Computed values

Boltzmann equation in PET-OMAD (on a structure that the potential relaxed and DFT didn't) gives Na4P2S6 (space group C2/m, #12) (temperature: 300) an orientationally averaged κph at T = 300 K from the BTE with MLIP force constants of 0.90 W/(m K), a largest principal value of the lattice thermal conductivity tensor at 300 K (machine learning interatomic potential, phonon BTE) of 1.10 W/(m K), a κL along the lowest-κ direction at 300 K (MLIP, BTE) of 0.70 W/(m K), a κph anisotropy ratio (max/min, 300 K, MLFF + BTE) of 1.54, an isotropic average of κl at 300 K in the absence of isotopic disorder (MLFF-based Boltzmann transport calculation) of 0.90 W/(m K) and an avg. phonon linewidth/frequency (300 K, BTE, ML potential) of 5.9 %.

Boltzmann equation in PET-MAD, on a structure that the potential relaxed and DFT didn't predicts that Rh2S3 (space group R-3c, #167) (temperature: 300) has an orientationally averaged κph at T = 300 K from the BTE with MLIP force constants of 23.05 W/(m K), a largest principal value of the lattice thermal conductivity tensor at 300 K (machine learning interatomic potential, phonon BTE) of 23.54 W/(m K), a κL along the lowest-κ direction at 300 K (MLIP, BTE) of 22.05 W/(m K), a κph anisotropy ratio (max/min, 300 K, MLFF + BTE) of 1.07, an isotropic average of κl at 300 K in the absence of isotopic disorder (MLFF-based Boltzmann transport calculation) of 23.18 W/(m K) and an avg. phonon linewidth/frequency (300 K, BTE, ML potential) of 0.5 %.